Calculated properties

Zn3Mo2O9 [P21/m], Ag substituting for Mo (site 2 of 2), 1 in 4 by PBEsol (remark: doubtful: the moment doesn't fit the electron count, so bands are partly filled on this k-mesh) => net spin moment of the cell 0.883 μB, largest spin moment on one atom 0.221 μB
aluminum oxide Al2O3 [P6_3/mmc], V_Al× defect (6-fold site), 40-atom supercell by GAM => net spin moment of the cell 2.998 μB, largest spin moment on one atom 0.422 μB
gurimite (V2Ba3O8), Cr_V defect, on 1 of 4 sublattice sites by MGGAC => net spin moment of the cell 1 μB, largest spin moment on one atom 0.995 μB
Mg2SiO4 [Fd-3m], Pt_Mg defect, on 1 of 16 sublattice sites by PBEsol => net spin moment of the cell 2 μB, largest spin moment on one atom 1.197 μB
stannite SnCdCu2Se4, Co_Cu defect, on 1 of 8 sublattice sites by LDA => net spin moment of the cell 0.000 μB, largest spin moment on one atom 0.000 μB
åkermanite-type CuSr2Si2O7, N_O defect (site 1 of 3), with 7.14% nitrogen by r2SCAN => net spin moment of the cell 3 μB, largest spin moment on one atom 0.742 μB
silver aluminum oxide AgAlO2 [P6_3/mmc], Pt_Ag defect, on 1 of 8 sublattice sites by r2SCAN+rVV10 (remark: doubtful) => net spin moment of the cell 0.245 μB, largest spin moment on one atom 0.101 μB
ordered CoGe0.5Si0.5 [R3], V_Ge× defect (site 2 of 2), 32-atom supercell by SCAN+rVV10 => net spin moment of the cell 8 μB, largest spin moment on one atom 0.825 μB
wurtz-stannite ZnCu2SiS4, W_Si defect, on 1 of 4 sublattice sites by r2SCAN+D3(BJ) => net spin moment of the cell 2 μB, largest spin moment on one atom 1.078 μB
Na2PbI4 [Cmmm], Ga substituting for Pb, 1 in 4 by PBEsol => net spin moment of the cell 0.958 μB, largest spin moment on one atom 0.308 μB
indium vanadium oxide In2V2O7 [C2/m], Pb_In defect, with 12.5% lead by PBEsol => net spin moment of the cell 7 μB, largest spin moment on one atom 0.780 μB
Cs-K-Cd-Sn compound CsKCdSn [Amm2], V_Cs× defect, 32-atom supercell by r2SCAN (remark: doubtful: the moment doesn't fit the electron count, so bands are partly filled on this k-mesh) => net spin moment of the cell 0.752 μB, largest spin moment on one atom 0.189 μB
cotunnite HfO2, Ag_Hf defect, with 12.5% silver by r2SCAN => net spin moment of the cell 1 μB, largest spin moment on one atom 0.270 μB
magnesium zirconium niobium oxide MgZrNb2O8 [P2], V_O× defect (site 3 of 4), 48-atom supercell by vdW-DF-C09 => net spin moment of the cell 0.000 μB, largest spin moment on one atom 0.591 μB
Rb3PtH5 [P4/mbm], neutral Rb vacancy (8-fold site), 36-atom cell by vdW-DF-cx (remark: doubtful: the moment doesn't fit the electron count, so bands are partly filled on this k-mesh) => net spin moment of the cell 0.840 μB, largest spin moment on one atom 0.191 μB
CuSiO3 [Pmma], Nb_Si defect, with 12.5% niobium by rVV10 (remark: not the ground state) => net spin moment of the cell 7 μB, largest spin moment on one atom 0.623 μB
zinc indium sulfide Zn2In2S5 [R3m], P_S defect (next to 1 Zn), on 1 of 20 sublattice sites by BEEF-vdW (remark: doubtful: the moment doesn't fit the electron count, so bands are partly filled on this k-mesh) => net spin moment of the cell 0.557 μB, largest spin moment on one atom 0.119 μB
MnCu2SiS4 [I-42m], V_Mn× defect, 32-atom supercell by LDA => net spin moment of the cell 13 μB, largest spin moment on one atom 4.336 μB
ZrGeO4 [C2/c], Ir substituting for Ge, 1 in 4 by vdW-DF2 => net spin moment of the cell 1.001 μB, largest spin moment on one atom 0.635 μB
chalcopyrite GaCuSe2 [I-42d], Cr_Cu defect, on 1 of 8 sublattice sites by r2SCAN => net spin moment of the cell 4.958 μB, largest spin moment on one atom 3.965 μB
Ta-Ir-Zn compound TaIrZn2 [F-43m], Ni_Zn defect (next to 4 Ir and 4 Zn), on 1 of 16 sublattice sites by LMBJ (remark: doubtful: the moment doesn't fit the electron count, so bands are partly filled on this k-mesh) => net spin moment of the cell 1.404 μB, largest spin moment on one atom 0.595 μB
potassium lithium iridium oxide K3LiIrO4 [C2/c], V_K× defect (4-fold site), 36-atom supercell by r2SCAN => net spin moment of the cell 11 μB, largest spin moment on one atom 1.287 μB
cobalt manganese titanium oxide CoMn2TiO6 [R3], Mg_Mn defect (site 1 of 2), on 1 of 8 sublattice sites by N12 => net spin moment of the cell 13 μB, largest spin moment on one atom 2.958 μB
LiNO3 [C2/c], Cl substituting for O, 1 in 18 by r2SCAN => net spin moment of the cell 1 μB, largest spin moment on one atom 0.311 μB
Sr3VSi2O8 [P-3m1], Sn substituting for Si, 1 in 6 by r2SCAN+D3(BJ)-ATM => net spin moment of the cell 9 μB, largest spin moment on one atom 2.279 μB
barium scandium bismuth oxide Ba2ScBiO6 [Fm-3m], Sn_Bi defect, on 1 of 4 sublattice sites by PBEsol (remark: doubtful) => net spin moment of the cell 0.301 μB, largest spin moment on one atom 0.027 μB
Y2Mg3Si3N8 [Pm], Y_i× defect, 32-atom supercell by r2SCAN+D3(BJ) => net spin moment of the cell 1 μB, largest spin moment on one atom 0.096 μB
Na-Au-Bi compound Na2AuBi [Cmcm], Sn_Bi defect, on 1 of 8 sublattice sites by r2SCAN (remark: doubtful) => net spin moment of the cell 0.408 μB, largest spin moment on one atom 0.085 μB
potassium selenide KSe [P-62m], K_i× defect, 36-atom supercell by r2SCAN (remark: doubtful: the moment doesn't fit the electron count, so bands are partly filled on this k-mesh) => net spin moment of the cell 0.764 μB, largest spin moment on one atom 0.043 μB
rutile NiF2 [P4_2/mnm], Cl_F defect, on 1 of 16 sublattice sites by LDA+U => net spin moment of the cell 0.000 μB, largest spin moment on one atom 1.833 μB
CdZn3O4 [Pm], neutral Zn vacancy (site 1 of 6), 32-atom cell by PBEsol (remark: doubtful: the moment doesn't fit the electron count, so bands are partly filled on this k-mesh) => net spin moment of the cell 1.532 μB, largest spin moment on one atom 0.330 μB
scheelite-type ZrSiO4, Zn_Si defect, on 1 of 8 sublattice sites by r2SCAN => net spin moment of the cell 2 μB, largest spin moment on one atom 0.274 μB